Computed values

Task: estimate the r2SCAN+rVV10 result for a surface Ir atom (bonded to 9 Ir, and to Ti of the adsorbate; 0.1 Å above the adsorbate-free surface's top heavy atom) beside the adsorbed product of the step TiCl4 → TiCl3* + Cl* on bare (111)-oriented iridium surface (coverage = 0.98/nm2) (remark: the product may have lower forms).
Answer: minimum bond distance r<sub>min</sub>(Ir–Ir) 2.64 Å, longest Ir–Ir bond length 2.80 Å and Ir(surface)-Ti(adsorbate) bond distance 2.36 Å